Simulation summary

formula, method, remark, E_ads(step foot) relative to the gas-phase atom (negative = exothermic) [eV]
"Ru monomer at an A step (square microfacet) on Ru(0001), with Co at every third edge site", RPBE, the same calculation in r2SCAN+rVV10 missed its lab check on metal adatoms; functionals disagree on its spin; the added element's arrangement is assumed, -5.682
single Mn atom adsorbed at the B step edge (triangular microfacet) of Mg(0001), DFT (PBEsol), the same calculation in r2SCAN+rVV10 missed its lab check on metal adatoms, -2.542